Calculated properties

| compound | symmetry | system | method | remark | WF [eV] |
|---|---|---|---|---|---|
| Sc2AgGa | P4/mmm | (110) surface, 7.0 Å film | r2SCAN meta-GGA | - | 3.72 |
| Nb2In5 | - | (100)-oriented film, thickness ≈ 10 Å, Al substituted for the outermost In | mBEEF | - | 4.08 |
| WCoGe | P-62m, No. 189 | (10-10) surface, slab thickness = 20.7 Å | DFT (PBEsol) | - | 4.46 |
| Ti4Ta4W3 | C2/m | (100) surface, 14.4 Å film | DFT (PBEsol) | - | 3.55 |
| Hf2GaN | R3m, No. 160 | (11-20) surface, slab thickness = 4.8 Å | HSE06 hybrid DFT | - | 3.54 |
| LaRhGa | - | (10-10) film, about 12 Å thick (on the ordered crystal's own axes), with Y for the outermost La | r2SCAN meta-GGA | - | 3.06 |
| ZrNiAuAl | - | (10-10)-oriented film, slab thickness of about 11 Å | rev-vdW-DF2 | - | 4.10 |
| ScSbSe2Te | - | neutral Te-on-Sb antisite defect (site 3 of 3) in a sheet, simulation box of 30 atoms | DFT (PBEsol) | doubtful | 4.24 |
| Pt2Cu | Pnma, No. 62 | (001) surface, slab thickness = 8.1 Å | HISS+SOC | - | 5.26 |
| BaCo2N2 | - | (101) film, about 8 Å thick (on the ordered crystal's own axes) | BEEF-vdW | - | 3.66 |
| LuPtAl | Pnma, No. 62 | (001) surface, slab thickness = 11.5 Å | HSEsol+SOC | - | 3.46 |
| ZrTa5Ru6 | P2/m, No. 10 | (001) surface, slab thickness = 20.4 Å | rMS-RPBEl | - | 4.48 |
| Sc3SnO | P4/mbm, No. 127 | (100) surface, slab thickness = 6.2 Å | optB88-vdW | - | 2.36 |
| Sc2Co3Si | P63/mmc, No. 194 | (10-10) surface, slab thickness = 4.3 Å | HISS | doubtful | 3.23 |
| Au2Ag6Sb | Immm, No. 71 | (010) surface, slab thickness = 4.3 Å | WC | doubtful | 4.01 |
| Sc2Se | - | (100)-oriented film, slab thickness of about 7 Å | rev-vdW-DF2 | - | 3.57 |
| NiAl5 | P4/mmm, No. 123 | (110) surface, slab thickness = 7.9 Å | r2SCAN meta-GGA | - | 4.51 |
| LaRhGeO | P4/nmm | (100) surface, 4.1 Å film | GAM | doubtful | 3.94 |
| Ti3TaSn2 | P-3m1, No. 164 | (10-10) surface, slab thickness = 12.1 Å | HSE06 hybrid DFT | - | 4.22 |
| InSn3Bi | P21/m, No. 11 | (100) surface, slab thickness = 7.7 Å | DFT (PBEsol) | - | 3.81 |
| HfNi7As2 | I4/mmm | (100) surface, 3.7 Å film | r2SCAN+SOC | - | 4.40 |
| Ti7Nb3 | C2/m, No. 12 | (010) surface, slab thickness = 9.2 Å | DFT (PBEsol) | - | 4.52 |
| Ti3TaIn2 | P4/mmm | (110) surface, 9.3 Å film | DFT (PBEsol) | - | 4.47 |
| CaNi4Si2 | I4/mcm, No. 140 | (101) surface, slab thickness = 5.1 Å | MGGAC | doubtful: the cells may differ in a second way, such as a distortion that only some of them made, so their differences needn't come from the stated change | 3.57 |